DFT results

When scandium trialuminide (Al₃Sc) (space group Pm3̄m) (L12, pulled along [110], free to relax laterally and in shear) is calculated with DFT-r2SCAN, the interatomic distance of the most elongated Al-Sc neighbor pair at 0% strain in tension is 2.887 Å, the interatomic distance of the most elongated Al-Sc neighbor pair at 1% strain in tension is 2.916 Å, the interatomic distance of the most elongated Al-Sc neighbor pair at 2.5% strain in tension is 2.959 Å, the interatomic distance of the most elongated Al-Sc neighbor pair at 5% strain in tension is 3.031 Å, the interatomic distance of the most elongated Al-Sc neighbor pair at 7.5% strain in tension is 3.104 Å and the interatomic distance of the most elongated Al-Sc neighbor pair at 10% strain in tension is 3.176 Å.